Q: What does HSE give for Mn on Ga's site next to Zn on Ga's site in wurtzite GaN (space group P63mc) (charge +1, spin 1, about Cs symmetry, nucleus: Mn with 4 N at 1.75 to 1.83 Å, part of the defect and with the most spin)?
A: The integrated spin magnetization in the atom's Voronoi volume is 2.217 electrons, the atomic s spin population ρs (PAW sphere) is 0.016 electrons, the spin-up minus spin-down p occupation in the atom's PAW sphere is -0.007 electrons and the d-orbital spin population in the atom's PAW sphere is 2.180 electrons.

Task: estimate the GGA-PBEsol result for the band of the symmetric Hf-O stretch of OH bonded to two Hf (mixed with the Hf-O stretch of OH bonded to Hf; one mode per cell) at the reacting site before the step O-H* + HfCl4 → O-HfCl3* + HCl on amorphous HfO2 with 6.7 OH per nm² (1.2 nm² cell) (remark: not checked against measurements; one small patch, and a learned potential made the glass; less sure, as it couples to atoms that were held).
Answer: IR intensity per cell from the dynamic dipole normal to the surface 15 km/mol

Task: estimate the LDA result for tetragonal (P42/nmc) ZrO2 with Gd on 12.5% of the cation sites and compensating vacancies on 3.12% of the O sites (clamped to the polar phase's (111) plane at -2% biaxial strain, in its own lowest orientation, one quasi-random Zr28Gd4O62 cell) (remark: the same calculation in r2SCAN+rVV10 missed its lab check).
Answer: energy relative to the antipolar Pbca film -65.0 meV per formula unit

Task: estimate the RPBE//rev-vdW-DF2 result for the reaction IrCp(CO)2* + O* → IrCp(CO)* + CO2* on Ir(111) precovered with 5.0 O per nm² (1.61 nm² cell) (remark: the clean surface's cell may differ in width; the clean surface's value is doubtful; it binds differently on the clean surface).
Answer: transition-state destabilization relative to the clean surface, both energies referenced to the gas (positive = less stable) 2.42 eV

Task: estimate the transition-state theory on ωB97M(2)//PBE0-D3(BJ) result for the gas-phase reaction La(OtBu)3 + NH3 → La(NH2)(OtBu)2 + tBuOH (remark: not checked against measurements; the saddle lies below the separated products; the reactants first form a complex; the barrier from the reactants' complex may be much higher).
Answer: base-10 logarithm of the per-molecule reaction rate in s⁻¹ at 200 °C and p(co-reactant) = 100 Pa -1.0, base-10 logarithm of the per-molecule reaction rate in s⁻¹ at 300 °C and p(co-reactant) = 100 Pa 0.8 and base-10 logarithm of the per-molecule reaction rate in s⁻¹ at 400 °C and p(co-reactant) = 100 Pa 2.1

Q: What does GGA-PBEsol give for the band of the symmetric stretch of H bonded to B and Mo (mixed with the antisymmetric stretch of H bonded to B and Mo; the 2nd highest in wavenumber of 3 such; one mode per cell) at the reacting site after the step BH3 → BH2* + H* on clean (110) surface of molybdenum (1.1 nm² surface cell) (remark: such values missed their lab check in r2SCAN+rVV10; the product may have lower forms)?
A: The harmonic wavenumber is 2133 cm⁻¹.

Q: What does HSE06 on r²SCAN geometries give for an O atom (bonded to 3 In and 1 Zn; 2.96 Å from the defect) at interstitial H (charge -1; as a hydroxyl; nearest metals Zn at 2.4 Å, Zn at 2.5 Å, In at 2.7 Å, In at 3.0 Å and Zn at 3.1 Å) in amorphous In-Ga-Zn-O (In:Ga:Zn = 5:1:3) (remark: such values missed their lab check; a learned potential made the glass; it may ionize in a larger cell; metals trap two of the electrons, and in HSE06 such forms are almost never as stable as charge +1)?
A: The ¹⁷O C_Q is -2.75 MHz.

Q: What does r²SCAN give for interstitial H in amorphous In-Ga-Sn oxide (In:Ga:Sn = 4:1:1) (mean over samples) (remark: a learned potential made the glass; the activation energy is too high, to judge by measurements on In-Ga-Zn oxides)?
A: The percolation threshold energy for long-range hopping above the most stable site, charge state +1 is 1.38 eV.

Task: estimate the transition-state theory on HSE06//r²SCAN+rVV10 with r²SCAN+rVV10's prefactor result for a lone Al adatom on biaxially stretched single-layer WSe2 (1.5% tensile strain) (remark: the same calculation in r2SCAN+rVV10 missed its lab check on barriers; the program warned about an electronic state; may depend on the cell and k-mesh).
Answer: hopping rate per path in the easiest direction at 25 °C 1.8e+09 s⁻¹, hopping rate per path in the easiest direction at 100 °C 1.1e+10 s⁻¹, hopping rate per path in the easiest direction at 250 °C 7.9e+10 s⁻¹ and hopping rate per path in the easiest direction at 400 °C 2.4e+11 s⁻¹

Task: estimate the r²SCAN ΔSCF on HSE06+D3(BJ) geometries result for an S atom (bonded to 3 W at 2.38 to 2.39 Å; 3.0 Å from the defect's centre; 1.6 Å into the monolayer WS2 from the interface) at an O dangling bond (backed by two Hf) with Cl in place of the O (charge 0; 1.0 Å into the amorphous HfO2 from the interface) in a stack of a-HfO2 on monolayer WS2 (remark: atoms' shifts narrowly missed their lab check; one small model of the interface).
Answer: S 2p core-level shift from the average line within undefected single-layer WS2 -0.10 eV

Q: What does HSE06 ΔSCF on r²SCAN geometries give for the nearest metal to an H on metal at interstitial H (charge -1) in indium zinc oxide (amorphous, 1 In per 1 Zn) (remark: not checked against measurements; a learned potential made the glass; without the cell's charged background, about 0.2 eV higher per unit of positive charge; some sites aren't minima in HSE06; some sites include a lasting rearrangement of the glass; most sites probably have a lower form)?
A: The site-averaged In 3d CLS (11 In sites, site BE minus mean In BE in the defect-free film) is -0.17 eV, the lower end of the range of In 3d binding-energy shifts ΔEb at 11 In sites (zero at the In mean of the film without defects) is -0.49 eV, the In 3d core-level shift (CLS) from the mean In 3d BE of the defect-free film, maximum across the 11 sites that are In is 0.44 eV, the site-averaged indium 3d core-electron binding energy shift (ΔCEBE) for the 5 sites bonded to 4 oxygen and 1 hydrogen atoms, relative to the indium mean in the defect-free film is -0.19 eV and the site-averaged indium 3d core-electron binding energy shift (ΔCEBE) for the 5 sites bonded to 5 oxygen and 1 hydrogen atoms, relative to the indium mean in the defect-free film is -0.26 eV.

Q: What does HSE06-D3(BJ)//r²SCAN+rVV10 give for the etch step (*Ge)2GeCl2 → the surface without it + GeCl2(g) (GeCl2 leaving; once the site has reacted with 1 HCl) on H/Ge(100)-(2×1) with H-Ge-Ge-H dimers (cell area 1.28 nm²) (remark: its k-points omit Γ, so the gap may be too wide)?
A: The calculated HOMO–LUMO gap of the thin slab before the step, including surface states is 1.85 eV, the energy of the highest occupied state of the initial slab, referenced to vacuum is -5.44 eV, the LUMO level of the slab before the etch step (E_vac = 0) is -3.59 eV, the calculated thin-slab band gap including surface states after the reaction step and removal of any gaseous product is 0.72 eV, the E_HOMO of the reacted slab (E_vac = 0, any gas product removed) is -5.23 eV and the E_LUMO − E_vac of the slab (after the step, any gaseous product desorbed) is -4.51 eV.